DFT results

Within rev-vdW-DF2//PBE0-D3(BJ), the gas-phase reaction Ru(CO)4 → Ru(CO)3 + CO (remark: not checked against measurements) is found to have a Δ_rH(298 K) of 180.9 kJ mol⁻¹. Within HSE06 on r2SCAN geometries, a Zn atom (bonded to 4 O; 3.66 Å from the defect) at interstitial H (charge -1; as H on metal; nearest metals Zn at 1.6 Å, Zn at 1.7 Å, In at 3.2 Å, In at 3.2 Å and Ga at 3.3 Å) in InGaZnO₄ in the amorphous state (remark: such values missed their lab check; a learned potential made the glass; usually not the lowest form at this charge) is found to have a zinc-67 quadrupolar coupling C_Q of 38.5 MHz. a pair of neutral B and Pd atoms in vacuum (lowest electronic state found, relative to the separated-atom limit) was studied in scalar-relativistic r2SCAN (remark: not checked against measurements), where its interaction energy at a separation of 0.125 Å equals 10506.4 eV, its interaction energy at a separation of 0.15 Å equals 7617.6 eV, its interaction energy at a separation of 0.2 Å equals 4502.4 eV, its interaction energy at a separation of 0.25 Å equals 2871.4 eV, its interaction energy at a separation of 0.3 Å equals 1889.5 eV and its interaction energy at a separation of 0.35 Å equals 1283.5 eV. An O atom (neighbours Ga at 1.88 Å (which has 4 O), In at 2.14 Å (6 O), In at 2.22 Å (5 O), In at 2.24 Å (6 O)) in amorphous In-Ga-Zn-O (In:Ga:Zn = 10:1:1) (sample 1, generated by quenching, no defect introduced, smeared by 1 eV, energy axis anchored to the peak position measured for ZnO) was studied in LAK with a full core hole on r2SCAN geometries (remark: such values missed their lab check; a learned potential made the glass), where its E_onset (O K-edge, σ = 0.25 Mb) equals 532.25 eV, its O K-edge XAS intensity-weighted average energy (IWAE, 528–548 eV) equals 538.50 eV, its O K-edge XANES peak energy (peak 1 of 2) equals 534.2 eV and its photon energy of O K-edge absorption peak 2 of 2 equals 538.4 eV. the gas-phase dissociation AlH2(SiMe3) → AlH(SiMe3) + H was studied in ωB97M-V//ωB97X-D3(BJ) (remark: not checked against measurements), where its bond dissociation energy D_0 equals 3.52 eV. A free-standing wire, 2.16 nm across and running along [100], of cubic ScAl₃ (Pm3̄m) (88-atom Al₆₆Sc₂₂ repeat unit) was studied in r²SCAN (remark: not checked against measurements), where its formation energy per atom relative to the parent bulk crystal at 0 K equals 0.318 eV/atom and its excess energy normalized by the nominal surface area at 0 K equals 1.61 J/m2. A Mo atom (in Cl3Mo; bonded to 3 Cl, and to 7 Al of the surface) of the adsorbed product of the step MoCl4* → MoCl3* + Cl* (earlier: MoCl5 dissociates at its bond to Cl) on bare (111)-oriented aluminum surface (at a coverage of 0.91/nm²) was studied in r2SCAN+rVV10 (remark: the product may have lower forms), where its d_min(Mo–Cl) equals 2.63 angstrom, its length of the longest molybdenum–chlorine bond equals 2.70 angstrom, its shortest Mo–Al_surf bond distance equals 2.60 angstrom, its d_max(Mo–Al_surf) equals 2.82 angstrom and its vertical position with respect to the top non-H surface atom prior to adsorption equals 1.3 angstrom. Within HSE06, oxygen vacancy in 2:1:3 amorphous In-Ga-Zn oxide (In:Ga:Zn cation ratio) (model 5 (162 atoms/cell)) (remark: a learned potential made the glass; not checked against measurements; the RPA puts such levels lower in energy) is found to have an E_c − E(+2/0), lowest-energy site for each charge state of -0.30 eV. Within RPBE//rev-vdW-DF2, the reaction MoO2Cl2(g) + 3/2 HCHO(g) → Mo(s) + 3/2 CO2(g) + 2 HCl(g) + 1/2 H2O(g) (remark: this method missed its lab check, putting depositions too far uphill) is found to have a reaction energy from total electronic energies of 0.22 eV, a reaction free energy at 200 °C with each gas at 1 bar of -0.60 eV, a reaction free energy at 300 °C with each gas at 1 bar of -0.76 eV and a reaction free energy at 400 °C with each gas at 1 bar of -0.92 eV. The etch step (*Si)2(*SiF)Si• + PF5(g) → (*Si)2(*SiF)SiF + PF4(g) (the dangling bond taking F from PF5) on Si(100)-(2×1) slab fully F-capped at the dimers, one F per dimer atom (surface area of 1.18 nm² per cell) was studied in HSE06-D3(BJ)//r2SCAN+rVV10 with a CCSD(T) cluster correction (remark: not checked against measurements), where its overall reaction energy, separated reactants to separated products equals 0.05 eV. a pair of neutral Li and Re atoms in vacuum (lowest electronic state found, unrestricted calculation) was studied in scalar-relativistic r2SCAN (remark: spin-contaminated, so the true ground state's may differ), where its net number of unpaired spins at a separation of 0.3 Å equals 0.00, its net number of unpaired spins at a separation of 0.35 Å equals 0.00, its net number of unpaired spins at a separation of 0.4 Å equals 0.00, its net number of unpaired spins at a separation of 0.45 Å equals 0.00, its net number of unpaired spins at a separation of 0.7 Å equals 0.00 and its net number of unpaired spins at a separation of 0.8 Å equals 0.00. Within HSE06 ΔSCF on r2SCAN+rVV10 geometries, a surface O atom (bonded to Si, and to O of the adsorbate; 1.5 Å below the adsorbate-free surface's top heavy atom) beside adsorbed atomic O on SiO₂ (amorphous, Si-CH₃ coverage 4.1 nm⁻²) (at a coverage of 0.69/nm²) (remark: its lab check passed, but had no case like this; one small patch, and a learned potential made the glass; at best metastable, as a reacted form is lower; a bond of the surface opens; less sure, as electrons probably drifted into a level that the hole pulls down) is found to have a binding energy E_b of the oxygen 1s level with respect to the vacuum level of the surface without adsorbates (calibrated to one measured line) of 538.17 eV and a ΔBE(O 1s) vs. the substrate peak of 0.89 eV.